Ga4Al2N3As3 in P3m1 (-3% biaxial strain in the (0001) plane) was studied in PET-MAD-S 1.6 (machine-learned potential), where its volume equals 15.7 Å^3/atom.